Computed values

We ran DD-PBE0 on HSE06 geometries on Ge on Zr's site next to Sc on Zr's site in monoclinic ZrO2 (P21/c) (charge 0, spin 1/2, about C1 symmetry, nucleus: Zr with 7 O at 2.04 to 2.29 Å, 6.73 Å from the atom with the most spin) (remark: a lower, rearranged state exists) and found that its e²qQ/h (⁹¹Zr) is -24.5 MHz and its spin density integrated over the atom's Voronoi cell is 0.000 electrons.